{"formula": "Cm₄TiO₄Se₄", "sg": "C2/m, no. 12", "xc": "DFT (r2SCAN)", "average QTAIM charge on Cm [e]": 1.98, "Bader partial charge averaged over Ti sites [e]": 1.98, "Bader partial charge averaged over O sites [e]": -1.31, "Bader partial charge averaged over Se sites [e]": -1.16}
{"formula": "M-type hexaferrite SrFe₁₂O₁₉", "xc": "r²SCAN+U", "Bader partial charge averaged over Sr sites [e]": 1.67, "Bader partial charge averaged over Fe sites [e]": 1.89, "Bader partial charge averaged over O sites [e]": -1.28}
{"formula": "Sc3Rh7P4", "sg": "C2/m", "xc": "DFT (r2SCAN)", "Bader partial charge averaged over Sc sites [e]": 1.66, "Bader partial charge averaged over Rh sites [e]": -0.46, "Bader partial charge averaged over P sites [e]": -0.44}
{"formula": "BaBi₂", "sg": "P2₁/m, no. 11", "xc": "r²SCAN+rVV10", "Bader partial charge averaged over Ba sites [e]": 1.23, "Bader partial charge averaged over Bi sites [e]": -0.61}
{"formula": "FeIBr", "sg": "P-1, no. 2", "xc": "r²SCAN+U+rVV10", "Bader partial charge averaged over Fe sites [e]": 1.12, "Bader partial charge averaged over I sites [e]": -0.50, "Bader partial charge averaged over Br sites [e]": -0.62}
{"formula": "Mg₈PtIn₂", "sg": "Immm, no. 71", "xc": "DFT (r2SCAN)", "Bader partial charge averaged over Mg sites [e]": 1.43, "Bader partial charge averaged over Pt sites [e]": -5.00, "Bader partial charge averaged over In sites [e]": -3.22}
{"formula": "Y₄Ag₃Sn", "sg": "I4/mmm, no. 139", "xc": "DFT (r2SCAN)", "Bader partial charge averaged over Y sites [e]": 1.59, "Bader partial charge averaged over Ag sites [e]": -1.51, "Bader partial charge averaged over Sn sites [e]": -1.81}
{"formula": "GdY₂Mg₃ZnGa₂", "sg": "Amm2, no. 38", "xc": "DFT (r2SCAN)", "Bader partial charge averaged over Gd sites [e]": 1.30, "Bader partial charge averaged over Y sites [e]": 1.51, "Bader partial charge averaged over Mg sites [e]": 1.32, "Bader partial charge averaged over Zn sites [e]": -3.03, "Bader partial charge averaged over Ga sites [e]": -2.62}